First-principles data

HSE06 hybrid DFT predicts that Si self-diffusion along the Σ9 (221)[1-10] symmetric tilt grain boundary in diamond-cubic Si (charge 0) (remark: not checked against measurements; not relaxed in its magnetic state; a lower path may exist) has a migration barrier of the Si vacancy (along [1-10]) of 0.69 eV and a migration barrier of the Si vacancy (along [11-4]) of 1.08 eV.